Computed values

r2SCAN meta-GGA predicts that Sr2Pd2Ge (C2/c) has an imaginary dielectric function ε_2 (interband only) at 3 eV of 7.1 and an imaginary dielectric function ε_2 (interband only) at 5 eV of 5.7.